DFT results

## Zn6TiO8 in Fm-3m
r2SCAN meta-GGA results
ε(0): 26

## lithium nitride (Li3N) in Pm-3m, ε_[001] = -1.5%, uniaxial
DFT (PBEsol) results
lowest zone-centre optic mode frequency (negative when imaginary): 247.6 cm⁻¹